Q: What does HSE06 hybrid DFT give for Y incorporated on the Zr sublattice adjacent to F incorporated on the O sublattice in monoclinic zirconia (charge +1, spin 1/2, on the O site with 3 Zr at a mean 2.09 Å, about C1 symmetry, nucleus: Y with 6 O at 2.17 to 2.40 Å and 1 F at 2.23 Å, part of the defect, 2.4 Å from the atom with the most spin) (remark: the isotropic part lacks core polarization)?
A: The isotropic part of the ⁸⁹Y hyperfine tensor is 1.84 MHz and the ⁸⁹Y dipolar hyperfine coupling constant T (A∥ = A_iso + 2T) is -0.74 MHz.

Task: estimate the r2SCAN meta-GGA result for Si incorporated on the Hf sublattice adjacent to In incorporated on the Hf sublattice in monoclinic hafnium oxide (defect charge of -1) (remark: such values missed their lab check).
Answer: initial-state O 1s core-level binding-energy shift relative to the perfect crystal (single atom 1.3 Å from the defect center, lower value of the 2 inequivalent sites at that distance) 0.15 eV, initial-state ΔEB(O 1s) w.r.t. perfect crystal (one atom at r = 1.3 Å from defect center, higher-valued of 2 site types at this r) 0.30 eV, defect-induced change in the 1s binding energy of one oxygen atom 2.4 Å from the center of the defect (initial-state model, relative to the perfect crystal) 0.36 eV, defect-induced change in the 1s binding energy of one oxygen atom 2.5 Å from the center of the defect (initial-state model, relative to the perfect crystal) -0.17 eV, defect-induced change in the 1s binding energy of one oxygen atom 2.6 Å from the center of the defect (initial-state model, relative to the perfect crystal) -0.38 eV and defect-induced change in the 1s binding energy of one oxygen atom 2.9 Å from the center of the defect (initial-state model, relative to the perfect crystal) -0.39 eV

Task: estimate the RPBE ΔSCF on r2SCAN+rVV10 geometries result for an N atom (in C2H6N; bonded to 2 C, and to 2 Pd of the surface) of the adsorbed product of the step Ti(NMe2)4 → Ti(NMe2)3* + NMe2* on uncovered (111) face of palladium (adsorbate coverage of 0.95 per nm²) (remark: not checked against measurements; the product may have lower forms).
Answer: N 1s BE shift vs. N bonded to 2 C and Ti in Ti(NMe2)4(g) (adsorbate-free surface WF added) 0.22 eV

Q: What does DFT (PBEsol) give for the band of the antisymmetric C-H stretch of CH3 bonded to C (2 modes per cell) at the reacting site before the step Et* → CH2=CH2* + H* (earlier: Et is adsorbed alone) on uncovered (0001) face of ruthenium (supercell cross-section 1.0 nm²) (remark: not checked against measurements)?
A: The IR band intensity per simulation cell (electric field along the surface normal) is 3.3 km/mol.

Task: estimate the r2SCAN meta-GGA result for an interstitial H atom adjacent to a W monovacancy in 2H-tungsten diselenide (2H polytype, at the measured lattice, charge -2, Cs but nearly C2v symmetry, local vibrational mode: the highest of 3).
Answer: KE(defect H)/KE(mode) 0.99 and angle between the c axis and the displacement of the defect H atom 90 degrees

Task: estimate the rev-vdW-DF2 result for the dissociation of adsorbed SiH₃CH₃ into adsorbed SiH₂CH₃ and H on CH₂CHCH₂-precovered Ni/Si-terminated NiSi(111) (1.7 CH₂CHCH₂/nm²) (cell cross-section 1.16 nm^2) (remark: this method missed its lab check on clean surfaces' barriers).
Answer: intrinsic activation energy of the surface step, from the adsorbed reactant 0.03 eV, reverse reaction barrier with respect to separately adsorbed products 1.21 eV, ETS − E(gas-phase reactant) -0.33 eV and ΔEa,app (covered − clean), with gas-phase reference states -0.13 eV

Q: What does PBEsol (partly with r2SCAN force constants) + T-matrix and Boltzmann transport give for As on Se's site in zinc-blende ZnSe (F-43m) (charge -1, no free-carrier scattering, 1e20 defects/cm³) (remark: the same calculation in r2SCAN missed its lab check on dopants that give free carriers; the defect's scattering is probably a little low; the change in the bonds probably reaches beyond the atoms calculated)?
A: The 200 K lattice thermal conductivity is 27.6 W/(m K), the 400 K lattice thermal conductivity is 12.4 W/(m K) and the 600 K lattice thermal conductivity is 7.57 W/(m K).

Task: estimate the r2SCAN meta-GGA result for Be on Ga's site next to Si on Ga's site in beta-Ga2O3 (C2/m) (in its lowest form at each charge) (remark: not checked against measurements).
Answer: V_rel (q = +1, EF = VBM) -11.7 Å^3 and relaxation volume in charge state +1 with the Fermi level at the conduction band minimum -4.5 Å^3

Q: What does r2SCAN with semicore states give for an O atom (bonded to 3 Ga at 1.84 to 2.02 Å) in amorphous In-Ga-O with In:Ga = 1:5 (no defects, quench #3) (remark: such values missed their lab check; a learned potential made the glass)?
A: The ¹⁷O quadrupole coupling C_Q (eQV_zz/h) is 3.93 MHz.

Q: What does r2SCAN meta-GGA give for an interfacial N dangling bond backed by three Ga, with F added, in Si₃N₄ on the polar faces of GaN (at a depth of 1.1 Å in GaN, measured from interface 2 between its N face (000-1) and Si₃N₄) (remark: one site in one model; a lower structure may be missing; the passivant doesn't stay bonded at the defect; the defect moves or rebonds away from this site; its depth differs with its charge; the same calculation in HSE06 missed its lab check)?
A: The energy of the -1/-2 transition level relative to the valence-band edge of GaN is 1.21 eV.

Q: What does RPBE//r2SCAN+rVV10 give for the etch step CF4(g) → CF3 (on 2 Ru) + F (on 1 Al and 1 Ru) (CF4 breaking its C-F bond) on clean RuAl(110) slab (1.00 nm^2 surface supercell) (remark: not checked against measurements; its electronic state is in doubt; r2SCAN+rVV10's magnetism here may be an artefact)?
A: The intrinsic activation energy (relative to the adsorbed reactant) is 1.55 eV, the ETS − E_separated reactants is 1.71 eV, the reverse reaction barrier is 2.02 eV and the effective activation energy Ea,eff (largest uphill climb from any state to a later one) is 1.71 eV.

Task: estimate the transition-state theory on HSE06-D3(BJ)//r2SCAN+rVV10 result for the reaction AsH2C(CH3)3(g) → AsHC(CH3)3* + H* (dissociative adsorption) at neighbouring atoms of two dimers in one row (bare Si and bare Si) on clean Si(001)-2×1 (2.36 nm² cell) (remark: r2SCAN+rVV10 missed its lab check on barriers; the path was followed in a higher electronic state).
Answer: log10 of the rate constant in s⁻¹ from the adsorbed state at 400 °C 9.8 and log10 of the rate constant in s⁻¹ from the adsorbed state at 600 °C 10.5

Q: What does LAK on r2SCAN geometries give for an O atom (bonded to 2 In and 1 Ga; 3.76 Å from the defect) at interstitial H (charge +1; as a hydroxyl; nearest metals In at 2.5 Å, In at 2.5 Å, In at 2.8 Å, In at 3.0 Å and In at 3.3 Å) in amorphous 4:1:1 indium-gallium-zinc oxide (remark: such values missed their lab check; a learned potential made the glass)?
A: The ¹⁷O quadrupole coupling C_Q (eQV_zz/h) is 5.43 MHz.

Q: What does HSE06 hybrid DFT give for In on Al's site near the interface of Al2O3 on As-terminated In0.5Ga0.5As(001) (0.2 Å into the amorphous Al2O3 from interface 1, the upper As-terminated (001) face of In0.5Ga0.5As against Al2O3, at a site bonded to 1 As + 4 O) (remark: one site in one model; the glass itself may hold the carrier; includes a wider rearrangement of the stack; not converged with the cell's size; this method missed its lab check)?
A: The energy of the 0/-1 transition level relative to the valence-band edge of In₀.₅Ga₀.₅As is 0.43 eV, the (0/-1) charge transition level below the CBM of In₀.₅Ga₀.₅As is 0.09 eV, the (0/-1) charge transition level above the VBM of amorphous Al₂O₃ is 4.49 eV and the EC − Et (0/-1, a-Al₂O₃) is 0.94 eV.

Q: What does HSE06-D3(BJ)//r2SCAN+rVV10 give for the etch step (*Ge)2(*GeH)Ge(OH) + HBr(g) → (*Ge)2(*GeH)GeBr + H2O(g) (HBr replacing OH) on Ge(100)-(2×1), with one OH and one H on each dimer, and every OH on the same side of the row (at the Ge that starts bonded to O at 1.80, Ge at 2.44, Ge at 2.45 and Ge at 2.52 Å, whose 1.80 Å bond breaks, 1.28 nm² cell) (remark: its k-points omit Γ, so the gap may be too wide)?
A: The calculated initial thin-slab band gap including surface states is 1.77 eV, the slab HOMO energy vs. vacuum before the reaction step is -5.31 eV, the E_LUMO (slab, before reaction, vs. vacuum) is -3.54 eV, the calculated thin-slab band gap including surface states after the reaction step and removal of any gaseous product is 1.76 eV, the highest occupied energy level of the slab relative to vacuum after the reaction step and removal of any gaseous product is -5.58 eV and the lowest unoccupied energy level of the slab relative to vacuum after the reaction step and removal of any gaseous product is -3.82 eV.

Task: estimate the binary-encounter-Bethe (BEB) theory on G0W0 levels//ωB97X-D3(BJ) result for gaseous Ga(AsH3) (name: (arsine)gallium) (remark: this method missed its lab check).
Answer: peak total electron-impact ionisation cross-section 10.3 Å²

Task: estimate the harmonic transition-state theory on rev-vdW-DF2 result for N(CH₃)₂* → CH₃NCH₂* + H* on Co/Si-terminated CoSi₂(110) (remark: this method missed its lab check on barriers).
Answer: log10(k1/s⁻¹), forward step, T = 200 °C 1.3, log10(k1/s⁻¹), forward step, T = 300 °C 3.3, log10(k1/s⁻¹), forward step, T = 400 °C 4.7 and log₁₀(k_−1/s⁻¹), reverse step, per site with θ = 1 for each reacting adsorbate, T = 300 °C 4.5

Q: What does rev-vdW-DF2//r2SCAN+rVV10 give for the reaction Sc(CF3COO)3* → Sc vacancy + Sc(CF3COO)3(g) at a top Sc atom (originally bonded to 5 F) on ScF3(100) at its fivefold site (1.62 nm² cell) (remark: not checked against measurements; a state may be metastable; includes a rearrangement of the surface; the vacancy's form may be peculiar to r2SCAN+rVV10)?
A: The energy change on desorption of the etch product is 5.33 eV.

Task: estimate the optB88-vdW//rev-vdW-DF2 result for the surface reaction Ti(CH₃)Cl₃* + SiH₃* ⟶ Ti(CH₃)Cl₂* + SiH₃Cl* on the Si/Ti-terminated Ti₅Si₃(0001) slab (remark: this method puts whole depositions too far uphill; the program warned about an electronic state).
Answer: reaction energy at infinite separation of the adsorbed species -0.32 eV

Task: estimate the LAK on r2SCAN geometries result for an O atom (bonded to 4 In; 2.93 Å from the defect) at an O vacancy (charge 0; the missing O was bonded to 3 In and 1 Zn; nearest metals In at 2.0 Å, In at 2.1 Å, In at 2.5 Å, Zn at 2.8 Å and In at 3.0 Å) in amorphous In-Zn-O with In:Zn = 2:1 (remark: such values missed their lab check; a learned potential made the glass; it may ionize in a larger cell).
Answer: ¹⁷O quadrupole coupling C_Q (eQV_zz/h) 1.56 MHz

Task: estimate the LAK on r2SCAN geometries result for InSb (F-43m) with S on 1.56% of the Sb sites (2.3×10²⁰ cm⁻³) (periodic array of neutral dopants, at the undoped r2SCAN+rVV10 lattice, no spin-orbit coupling) (remark: not checked against measurements).
Answer: Fermi level relative to the conduction band minimum in the rigid-band model of the undoped host with the same number of electrons 0.763 eV and rigid-band DOS at EF of the host at the same n-type carrier concentration 1.9e+21 per eV per cm³

Task: estimate the harmonic transition-state theory on RPBE//rev-vdW-DF2 result for the reaction H2* → 2 H* on Si-terminated tetragonal WSi2(112) precovered with 8.0 Cl per nm² (1.24 nm² cell) (remark: the surface itself rearranges; the layer has a lower arrangement that the search missed; may include a further rebuilding of the surface; the saddle is mainly another motion than the bond's breaking; the reactant is unbound in this method, so this means little).
Answer: log10(k1/s⁻¹), forward step, T = 200 °C 1.0, log10(k1/s⁻¹), forward step, T = 300 °C 2.6 and log10(k1/s⁻¹), forward step, T = 400 °C 3.7

Q: What does HISS give for a regular silicon–oxygen bond near the interface of HfO₂/SiO₂ on Si₀.₇₅Ge₀.₂₅(001) strained to silicon (1.7 Å into the amorphous SiO2 from interface 1, the upper (001) face of Si0.75Ge0.25 against SiO2, total charge 0, reaction: among the atoms of Si-O + H2, a step that breaks Hf-H and H-H and forms O-H and Si-H) (remark: one path at one site in one model; not checked against measurements)?
A: The EIS relative to neutral site + H₂(g) is -0.24 eV and the formation energy of the final state from the neutral site and gas-phase H₂ is 1.77 eV.

Task: estimate the r2SCAN meta-GGA result for an O atom (bonded to 3 Zn; 3.95 Å from the defect) at interstitial H (charge +1; as a hydroxyl; nearest metals Zn at 2.6 Å, Zn at 2.6 Å, Zn at 2.7 Å, Zn at 3.1 Å and Ga at 3.4 Å) in amorphous Ga-Zn-O with Ga:Zn = 1:5 (remark: not checked against measurements; a learned potential made the glass; includes a lasting rearrangement of the glass; without the cell's charged background, about 0.2 eV higher per unit of positive charge; with the core hole its sign may differ).
Answer: initial-state O 1s core-level binding energy shift relative to the O average in the defect-free film -0.52 eV and initial-state contribution to the O 1s binding energy shift, referenced to the same atom with no defect present -0.01 eV

Q: What does HSE06 hybrid DFT give for interstitial Pt in As2Se3 (C2/m) (remark: a lower state may be missing; spin-orbit coupling matters here, and is left out; less sure for a partly filled d or f shell; this method missed its lab check)?
A: The transition level ε(2+/0) measured from the VBM is 0.46 eV, the transition level ε(2+/0) measured down from the CBM is 0.56 eV, the transition level ε(0/2−) measured from the VBM is 0.66 eV and the transition level ε(0/2−) measured down from the CBM is 0.36 eV.

Q: What does HSE06 hybrid DFT give for a regular As-As bond with added NH near the interface of Al2O3 on As-terminated GaAs(001) (top interface Al₂O₃/GaAs(001) with As termination, no. 1, 1.0 Å on the GaAs side) (remark: one site in one model; the passivant doesn't stay bonded at the defect)?
A: The total spin magnetisation in charge state -1 is 1 μ_B and the maximum Hirshfeld spin moment on a single atom (As), charge state -1 is 0.37 μ_B.

Task: estimate the RPBE//rev-vdW-DF2 result for the reaction Cu(hfac)* → Cu(CF3C(O)CC(CF3)O)* + H* on Al/Cu-terminated θ-CuAl2(101) (hfac: hexafluoroacetylacetonate) (remark: the barrier may be too low, as DFT didn't follow the whole path).
Answer: intrinsic activation energy of the surface step, from the adsorbed reactant 1.88 eV

Q: What does r2SCAN with half a core hole give for an O atom (neighbours Zn at 1.91 Å (which has 4 O), Zn at 1.92 Å (4 O), Zn at 2.10 Å (5 O), In at 2.18 Å (6 O)) in amorphous In-Zn-O with In:Zn = 1:5 (defect-free, melt-quenched sample 4, broadened by 1 eV, energy scale aligned to the experimental peak of ZnO) (remark: not checked against measurements; a learned potential made the glass)?
A: The O K-edge absorption cross section at the 1st of 3 peaks is 1.17 Mb, the absolute height of the 2nd of 3 peaks in the oxygen K-edge absorption spectrum is 0.64 Mb and the maximum cross-section of the 3rd of 3 peaks in the O K-edge absorption spectrum is 0.62 Mb.

Q: What does HSE06 hybrid DFT give for Co incorporated on the In sublattice in ordered In₀.₂₅Al₀.₇₅As (P-43m) (ordered phase of the alloy) (remark: not converged with the cell's size; less sure for a partly filled d or f shell; this method missed its lab check)?
A: The transition level ε(0/−) measured from the VBM is 0.10 eV and the transition level ε(0/−) measured down from the CBM is 2.05 eV.

Q: What does ωB97X-D3(BJ) give for the gas-phase oxidative addition IrCp(CO) + GeH4 → IrH(GeH3)Cp(CO)?
A: The Hirshfeld atomic charge on iridium in reactant 1 is 0.03 e, the length of the germanium–hydrogen bond that reacts in the second reactant is 1.53 angstrom, the Ge-H Mayer BO (reacting bond, reactant 2) is 0.96 and the Hirshfeld charge of the germanium atom in the second reactant is 0.24 e.

Task: estimate the transition-state theory on rev-vdW-DF2//r2SCAN+rVV10 result for the reaction O-H* + GaMe3 → O-GaMe2* + CH4 (first ligand exchange) on amorphous InGaZnO₄ with 6.9 × 10¹⁴ OH groups/cm² (slab area 1.16 nm² per cell) (remark: r2SCAN+rVV10 missed its lab check on barriers; one patch of a glass that a learned potential made).
Answer: common logarithm of the reaction rate in s⁻¹ per open site under 1 Torr of reactant gas at 400 °C 4.0, log10 of the rate constant (s⁻¹) for reaction from the adsorbed state at 100 °C 6.3, log10 of the rate constant (s⁻¹) for reaction from the adsorbed state at 200 °C 7.6, log10 of the rate constant (s⁻¹) for reaction from the adsorbed state at 300 °C 8.4 and log10 of the rate constant (s⁻¹) for reaction from the adsorbed state at 400 °C 9.0

Task: estimate the r2SCAN+rVV10 result for the etch step *OH + *OH → *O + H2O(g) (H2O forming from OH and a neighbouring OH; once the site has reacted with 2 HCl) on Al₂O₃(1-102) (α phase, clean surface) (supercell cross-section 1.22 nm²).
Answer: change in the slab's outward dipole per simulation cell on going from the unreacted surface to the saddle point -0.10 e Å, highest occupied energy level of the slab relative to vacuum after the reaction step and removal of any gaseous product -7.57 eV, lowest unoccupied energy level of the slab relative to vacuum after the reaction step and removal of any gaseous product -3.84 eV and change in supercell dipole along the outward surface normal, from the pre-reaction surface to the post-reaction surface free of gaseous products -0.30 e Å